Calculated properties

With scalar-relativistic CCSD(T), we obtain for an isolated neutral Sb–Tl atom pair (lowest electronic state found, head-on collision, by centre-of-mass energy) (remark: not checked against measurements; lacks spin-orbit coupling, which matters here) a distance of closest approach (at 1 eV) of 2.196 Å, a distance of closest approach (at 3 eV) of 2.042 Å, a distance of closest approach (at 10 eV) of 1.810 Å, a distance of closest approach (at 30 eV) of 1.565 Å and a distance of closest approach (at 100 eV) of 1.287 Å.

With RPBE//PBE0-D3(BJ), we obtain for the gas-phase reaction Ni(CO)4 → Ni(CO)3 + CO (remark: the same calculation in ωB97M-V missed its lab check) a reaction enthalpy at 298 K of 96.3 kJ/mol.

With r²SCAN+rVV10, we obtain for a free-standing (100) film of 6 cation layers cut from body-centred tetragonal (P42/mnm) GaN (indexed on a 5.5 × 5.5 × 3.2 Å cell, 2×1 cell, with 2 H2O taken up on each face per 35 Å² cell) (remark: not checked against measurements) a mean bond length of O bound to 3 cations (at the surface) of 1.92 Å, a mean Bader charge of O bound to 3 cations (at the surface) of -1.32 e, a mean bond length of OH bound to 1 cation (at the surface) of 1.87 Å and a mean Bader charge of OH bound to 1 cation (at the surface) of -0.70 e.

With HSE, we obtain for a Cu-for-In substitution in cubic In2O3 (charge +1, spin 3/2, on the In site with 6 O at a mean 2.18 Å, about C1 symmetry, nucleus: In with 6 O at 2.11 to 2.26 Å, 3.97 Å from the atom with the most spin) (remark: the ground state is unsure) a quadrupole coupling eQVzz/h of ¹¹⁵In of -135 MHz, a field-gradient asymmetry η of 0.38, a net spin on the atom (in its Voronoi cell) of -0.007 electrons, a net s spin on the atom (in its PAW sphere) of -0.006 electrons, a net p spin on the atom (in its PAW sphere) of -0.006 electrons and a net d spin on the atom (in its PAW sphere) of 0.002 electrons.

With PBE0-D3(BJ)//ωB97X-D3(BJ), we obtain for the gas-phase ion-pair formation e⁻ + SiMe2(NC4H8) → SiMe2⁻ + NC4H8⁺ (rearranged) + e⁻ (ligand: pyrrolidino) (remark: not checked against measurements) a thermochemical threshold energy at 0 K of 7.68 eV.

Calculations on L10 PdZn (P4/mmm) with RPBE (remark: not checked against measurements) yield an electron-phonon coupling constant λ of 0.174, a transport electron-phonon coupling constant λ_tr (along a) of 0.175, a transport electron-phonon coupling constant λ_tr (along c) of 0.195 and a logarithmic average phonon energy ω_log of 12.5 meV.

With HSE, we obtain for AlN:As (wurtzite, 8.33% of anion sites substituted) (stress-free, Al48N44As4 cell, single domain) (remark: not checked against measurements) a piezoelectric constant e33 of 1.40 C/m², a piezoelectric constant e31 of -0.45 C/m², a piezoelectric constant e15 of -0.29 C/m² and a piezoelectric constant e31,f of a clamped film of -0.82 C/m².

Calculations on anatase TiO2 with 1 Mg for Ti and 2 Ta for Ti in 16 formula units (lowest arrangement found, stress-free, space group P-4m2, the ideal anatase cell's axes a ≤ b) with PBEsol on r²SCAN+rVV10 geometries (remark: not checked against measurements) yield a mean Born effective charge of Ta along a of 6.36 e, a mean Born effective charge of Ta along b of 6.36 e, a mean Born effective charge of Ta along c of 6.91 e, a mean Born effective charge of O along a of -3.13 e, a mean Born effective charge of O along b of -3.13 e and a mean Born effective charge of O along c of -2.73 e.

With PBEsol ΔSCF on r²SCAN+rVV10 geometries, we obtain for a C atom (bonded to 2 C and N; one of 2 alike) of intact adsorbed benzotriazole on clean (010)-oriented NiSi surface (Pnma convention, b shorter than a and c) (coverage 0.89 per nm²) (remark: not checked against measurements; the thin slab distorts; the surface is metastable, as it has a lower form) a core-level C 1s binding-energy shift (relative to C bonded to N and 2 C in gaseous benzotriazole, 1.38, 1.40 and 1.41 Å from its heavy neighbours, after adding the adsorbate-free surface's work function) of -0.96 eV.

With rev-vdW-DF2//r²SCAN+rVV10, we obtain for the reaction Al* + F* + SiBr4(g) → AlBr* + SiFBr3(g) at the added Al atom (originally bonded to 5 F) on defective α-AlF3(01-12) surface with one AlF3 added as an ad-unit (1.92 nm² cell) (remark: not checked against measurements) a reaction energy of the ligand's uptake of -0.12 eV.

With r²SCAN with HSE06 band edges, we obtain for a Sb-for-Ga substitution in zinc-blende GaAs (F-43m) a highest stable charge of 2 e and a lowest stable charge of 0.00 e.

With HSE06 on r²SCAN geometries, we obtain for the Lomer dislocation in C (Fd-3m) (Burgers vector 1/2⟨110⟩, line along ⟨110⟩, glide plane (001), core structure: 5/7 ring, dipole array with cores 12 Å apart) (remark: not checked against measurements; the crystal between the cell's cores is strongly sheared) a line energy (core and elastic parts) of 3.447 eV/Å.

Calculations on an In atom (neighbours O at 2.09, 2.10, 2.14, 2.23, 2.26 and 2.51 Å; nearest metal Ga at 2.99 Å; 2.77 Å from the defect) at interstitial H (charge +1; as a hydroxyl; nearest metals Ga at 2.3 Å, Zn at 2.5 Å, Zn at 2.7 Å, In at 2.8 Å and In at 3.5 Å) in amorphous InGaZnO4 (cooled at 270 K/ps) with LAK ΔSCF on r²SCAN geometries (remark: not checked against measurements; a learned potential made the glass; includes a lasting rearrangement of the glass; without the cell's charged background, about 0.2 eV higher per unit of positive charge) yield a core-level In 3d binding-energy shift (relative to its element's mean in the defect-free film) of 0.04 eV.

Calculations on the reaction SiH2Cl2(g) → SiHCl2* + H* (dissociative adsorption) at the two atoms of one dimer (bare Si and bare Si) on clean Si(001)-2×1, with one As atom in the nearest like top site that isn't bonded to the site (2.36 nm² cell) with transition-state theory on r²SCAN+rVV10 (remark: this method missed its lab check on barriers) yield a log10 of the rate of crossing the barrier in s⁻¹ (from the gas at 1 Torr, per free site, 400 °C) of 2.3, a log10 of the rate of crossing the barrier in s⁻¹ (from the gas at 1 Torr, per free site, 600 °C) of 2.2, a log10 of the rate of crossing the barrier in s⁻¹ (from the gas at 1 Torr, per free site, 800 °C) of 2.1, a log10 of the rate of crossing the barrier in s⁻¹ (from the gas at 1 Torr, per free site, 1000 °C) of 2.0, a log10 of the rate constant of crossing the barrier in s⁻¹ (from the adsorbed state, 400 °C) of 10.8 and a log10 of the rate constant of crossing the barrier in s⁻¹ (from the adsorbed state, 600 °C) of 11.1.

Calculations on a vanadium-for-Si substitution complexed with a Si-on-C antisite in 4H-SiC (4H polytype, charge +2, Cs symmetry, local vibrational mode: the 4th highest of 5, mostly of atoms other than the defect's Si, in a phonon gap) with r²SCAN (remark: its lab check passed, but had no case like this) yield a harmonic wavenumber of 677 cm-1.

Calculations on the reaction Ru(tmm)(CO)3 → C7H5O3Ru* + H* (by C-H scission; Ru(tmm)(CO)3 = tricarbonyl(trimethylenemethane)ruthenium) at a full inhibitor layer of butylphosphonic acid (bound by BuPO3H2 → PC4H10O3* + ½ H2; 5.9 per nm²) on clean (110) surface of molybdenum (1.54 nm² cell, gas at 10 Pa) with transition-state theory on rev-vdW-DF2//r²SCAN+rVV10 (remark: not checked against measurements; from a constrained structure, not a true saddle; with estimated vibrations) yield a log10 of the rate constant of the reaction from the adsorbed state in s⁻¹ (250 °C) of -86.3.

Calculations on Si impurity at the hcp Ru (11-22)[1-100] symmetric tilt GB (substituting for Ru, 4.23 solute atoms per nm²) with r²SCAN yield a shortest Si-Ru distance of 2.46 Å, a Bader charge of the Si solute of 0.42 e and an expansion normal to the boundary, relative to the clean one of -0.05 Å.

With r²SCAN+rVV10, we obtain for a C atom (in C2H3O2; bonded to 2 O and C) of reacted acetic acid (split into C2H3O2 (on Hf) and H (on N)) on aminated monoclinic HfO2(001) (bridging NH2: 3.8 nm⁻², bridging OH: 3.8 nm⁻²) (coverage 0.95 per nm²) (remark: the surface is metastable, as it has a lower form; other products may be lower) a shortest bond length C-O of 1.22 Å, a longest bond length C-O of 1.33 Å, a bond length C-C of 1.50 Å and a height above the adsorbate-free surface's top heavy atom of 1.3 Å.

Calculations on the gas-phase dissociative electron attachment e⁻ + GaH2(SiMe3) → GaH(SiMe3) + H⁻ with r²SCAN-D4//ωB97X-D3(BJ) (remark: not checked against measurements) yield a thermochemical threshold energy at 0 K of 2.52 eV.

With r²SCAN+rVV10 with PBEsol's Born charges and ε∞, we obtain for (Y, Ta) co-doped rutile TiO2 with 1 Y and 1 Ta on Ti sites in 16 formula units (lowest arrangement found, stress-free, space group Cm, the ideal rutile cell's axes a ≤ b, single domain at 0 K and fixed strain) (remark: this method missed its lab check; the rutile cell can't hold a distortion that may lower it; a very soft mode makes the permittivity uncertain along one axis; functionals disagree on how polar it is; the cell is polar, so this may be a frozen ferroelectric's response; undoped rutile TiO2 comes out much too soft) a lowest principal static permittivity of 237, a middle principal static permittivity of 309 and a highest principal static permittivity of 620.

Calculations on electron-impact ion-pair formation from gas-phase Hf(SiH3)Cl3 giving Hf(SiH3)Cl2⁺ and Cl⁻ with B2GP-PLYP-D3(BJ)//ωB97X-D3(BJ) (remark: not checked against measurements) yield a thermochemical threshold energy at 0 K of 9.22 eV.

With B3LYP-D4/C-PCM with no outer waters, we obtain for aqueous [Cu(NH3)4(H2O)2]²⁺ (octahedral, doublet) a highest harmonic wavenumber of 3847 cm-1.

Calculations on amorphous In-Ga-Zn oxide (In:Ga:Zn = 2:2:1) (defect-free, quenched sample 4) with HSE06 ΔSCF on r²SCAN geometries (remark: such values missed their lab check; a learned potential made the glass) yield a change in the mean binding-energy difference O 1s less In 3d (relative to crystalline In2O3) of 0.09 eV, a change in the mean binding-energy difference O 1s less Ga 2p (relative to crystalline β-Ga2O3) of -0.24 eV and a change in the mean binding-energy difference O 1s less Zn 2p (relative to crystalline ZnO) of -0.32 eV.

Calculations on gas-phase dissociative attachment (e + B(OH2) → H2O + B⁻) with PBE0-D3(BJ)//ωB97X-D3(BJ) (remark: not checked against measurements; the neutral has a lower form) yield a thermochemical threshold energy at 0 K of -0.11 eV.

Calculations on the gas-phase ligand exchange Al(CH3)2Cl + Al(CH3)2Cl → Al(CH3)Cl2 + Al(CH3)3 with ωB97X-D3(BJ) yield a reaction entropy at 298 K and 1 bar of -9.1 J/(mol K) and a zero-point contribution to the reaction enthalpy of -0.8 kJ/mol.

Calculations on the unimolecular decomposition BHF⁻ → H⁻ + BF in vacuum with ωB97M-V//ωB97X-D3(BJ) (remark: not checked against measurements) yield a dissociation energy at 0 K of 1.56 eV.

Calculations on Fe on Ti's site in anatase TiO2 (I41/amd) (charge -1, spin 5/2, about D2d symmetry, nucleus: Ti with 6 O at 1.90 to 2.00 Å, 3.03 Å from the atom with the most spin, mean of 4 alike) with PBEsol on HSE06 geometries (remark: hardly checked against measurements for such a metal) yield an isotropic ⁴⁷Ti hyperfine coupling a of -0.44 MHz and an axial ⁴⁷Ti hyperfine coupling b (A∥ = a + 2b) of -0.18 MHz.

With GGA-PBEsol, we obtain for zinc blende GaN with Zn on 16.7% of the cation sites and Nb on 8.33% of the cation sites (stress-free, one quasi-random Ga36Zn8Nb4N48 cell) (remark: not checked against measurements) an energy relative to the wurtzite phase of 55.2 meV per formula unit.

With r²SCAN+rVV10, we obtain for SiMe3F adsorbed on a free monolayer of MoS2 (coverage 0.72 per nm², intact) a shortest nonbonded distance from adsorbate F to surface S of 3.26 Å.

With r²SCAN, we obtain for an O atom (bonded to 3 In and 1 Zn; 3.84 Å from the defect) at an O vacancy (charge +2; the missing O was bonded to 4 In; nearest metals In at 2.1 Å, In at 2.4 Å, In at 2.6 Å, In at 2.6 Å and Zn at 3.4 Å) in amorphous In-Ga-Zn-O (In:Ga:Zn = 10:1:1) (remark: not checked against measurements; a learned potential made the glass; without the cell's charged background, about 0.2 eV higher per unit of positive charge; with the core hole its sign may differ) an initial-state O 1s binding-energy shift (relative to its element's mean in the defect-free film) of 0.50 eV and an initial-state O 1s binding-energy shift (relative to the same atom without the defect) of 0.14 eV.

Calculations on gaseous AlCl(OEt) (name: chloro(ethoxo)aluminium) with ωB97M-V without VV10//ωB97X-D3(BJ) (remark: not checked against measurements) yield a mean static electronic polarizability of 11.2 Å³.

Calculations on the etch step (*Ge)GeCl3 + *Ge-Cl → *Ge-*Ge + GeCl4(g), where the two that stay were already bonded before the step (GeCl4 leaving, with a neighbour's Cl; once the site has reacted with 2 Cl2) on Ge(100)-(2×1), with one Cl on each dimer atom (1.28 nm² cell) with transition-state theory on r²SCAN+rVV10 (remark: this method missed its lab check on barriers; includes the strain of a crowded layer) yield a log10 of the rate constant of crossing the barrier in s⁻¹ (25 °C) of 6.5, a log10 of the rate constant of crossing the barrier in s⁻¹ (250 °C) of 9.6 and a log10 of the rate constant of crossing the barrier in s⁻¹ (600 °C) of 11.2.